1. Hf2InSi2 [Immm, No. 71]: PET-OMat-S (machine-learned potential) lowest ω_opt(Γ) (< 0 if imaginary) 60.29 cm^-1
2. Pr2Fe2O3Se2 [I4/mmm]: LDA (VWN) electronic density of states near the Fermi level (within about 0.2 eV) 2.855 states/eV per atom, DOS spin polarization near EF 73.34 %, maximum spin magnetic moment on a single atom 2.713 Bohr magnetons
3. Ti3SnO8 [P2]: r2SCAN hole effective mass mh* harmonically averaged over directions 1.731 mₑ
4. MnNi3Al2 [P-3m1, No. 164]: SevenNet-l3i5 (machine-learned potential) G_VRH 37.77 GPa, Hill Young's modulus EH 105.3 GPa, second-order elastic constant C11 254.8 GPa, second-order elastic constant C12 138.5 GPa, second-order elastic constant C13 107.9 GPa, second-order elastic constant C33 271.1 GPa
5. Ag7Cu [Pmmm]: PET-OMAD-S (machine-learned potential) average volume per atom 16 Å^3/atom
6. Na2LiWO3Cl3 [R3]: HLE16 (remark: doubtful) hole effective mass mh* harmonically averaged over directions 1.718 mₑ
7. K2Na2CuPdS4 [Cm]: PBEsol formation energy from the elements -0.8 eV atom⁻¹
8. Zr4Ir4Si3Ge [Pm], -1.5% uniaxial strain along [100]: HSE06 average volume per atom 16 Å^3/atom
9. Co4PtPd3 [R3m]: r2SCAN average volume per atom 13 Å^3/atom
10. MgGaScSe2STe [P1, No. 1]: PBEsol me* 0.58 mₑ
11. YAuOTe [Cmme]: evGW0@PBEsol calculated lowest direct band-gap energy E_dir 0.736 eV
12. VWMoMn [P42/mmc]: MACE-MPA-0 (machine-learned potential) G_VRH 106.1 GPa, Hill Young's modulus EH 281.2 GPa, second-order elastic constant C11 403.4 GPa, second-order elastic constant C12 213.7 GPa, second-order elastic constant C13 184.0 GPa, second-order elastic constant C33 447.1 GPa
13. cadmium pyrotantalate (Cd2Ta2O7) [C2/m, No. 12]: r2SCAN calculated bandgap 3.7 eV; vs measured: Cd2Ta2O7 (Fd-3m): band gap = 3.35 eV
14. ordered Si2.5Ge0.5C2 [Imm2, No. 44], -2% uniaxial deformation along [100]: LAK electronic density of states near the Fermi level (within about 0.2 eV) 0.082 states/eV per atom
15. ordered Rb0.5K0.5HSO3 [P1, No. 1], -1.5% uniaxial deformation along [001]: PBEsol (remark: doubtful) hole effective mass mh* harmonically averaged over directions 4.438 mₑ
16. In4Bi3Sb [I4mm]: HSE06 average volume per atom 30 Å^3/atom
17. NiAuAgSn2 [P3m1, No. 156]: HSE06 average volume per atom 19 Å^3/atom
18. RbCuMnTe2 [I-4m2, No. 119], -2.4% uniaxial deformation along [001]: LDA maximum spin magnetic moment on a single atom 4.004 Bohr magnetons
19. K2BaIrO5 [Immm, No. 71], under biaxial strain of +1% in the (001) plane: MACE-MPA-0 (machine-learned potential) average volume per atom 17 Å^3/atom
20. CaFe2C2 [I4/mmm], at 4 GPa: r2SCAN-L average volume per atom 11 Å^3/atom
21. LiLa2NbO6 [P21/c, No. 14]: DSH calculated lowest direct band-gap energy E_dir 6.405 eV
22. Ta5Sn2C3 [R-3m]: PET-OMat-S (machine-learned potential) lowest ω_opt(Γ) (< 0 if imaginary) 42.71 cm^-1
23. ordered In0.5Ga0.5P0.5As0.5 [Cm, No. 8]: PBEsol average volume per atom 24 Å^3/atom
24. ordered LiAl0.5Ga0.5SeTe [P1, No. 1]: r2SCAN calculated lowest direct band-gap energy E_dir 1.082 eV